First-principles data

At the PBE0-D3(BJ) level, the gas-phase reaction TeMePh → TeMe + Ph shows a d(Te-C) to the leaving ligand in the reactant of 2.103 Å, a Σ(Wiberg-Mayer bond orders) to the leaving ligand of 0.99, a relaxed force constant of the dissociating bond of 243 N/m, a Q_Bader(L), L = leaving ligand, reactant geometry of -0.30 e and an electronic dissociation energy to unrelaxed fragments of 303 kJ mol⁻¹.

According to PBE0-D3(BJ), the gas-phase reaction Te(iPr)Cl → TeCl + iPr has a d(Te-C) to the leaving ligand in the reactant of 2.159 Å, a Σ(Wiberg-Mayer bond orders) to the leaving ligand of 0.93, a relaxed force constant of the dissociating bond of 186 N/m, a Q_Bader(L), L = leaving ligand, reactant geometry of -0.11 e and an electronic dissociation energy to unrelaxed fragments of 261 kJ mol⁻¹.

According to PBE0-D3(BJ), the gas-phase reaction Te(iBu)2 → Te(iBu) + iBu has a d(Te-C) to the leaving ligand in the reactant of 2.157 Å, a Σ(Wiberg-Mayer bond orders) to the leaving ligand of 0.97, a relaxed force constant of the dissociating bond of 201 N/m, a Q_Bader(L), L = leaving ligand, reactant geometry of -0.19 e and an electronic dissociation energy to unrelaxed fragments of 279 kJ mol⁻¹.